First-principles data

According to DFT (r2SCAN), the MoFe2B4 (001) surface (Immm, #71) (6.3 Å thick layer) has a mean density of states in a window of roughly ±0.2 eV centred on EF of 0.321 states/eV per atom, a spin polarisation near the Fermi level of -27.22 % and a max. atomic spin moment ms of 2.118 μ_B.
At the DFT (r2SCAN) level, the (100) surface of MgZn2Te3 (Imm2) (4.4 Å film) shows an average nearest-neighbor distance of 2.597 angstrom, a height difference between the highest and lowest nuclei in the film of 2.634 angstrom and a minimum interatomic distance of 2.563 angstrom.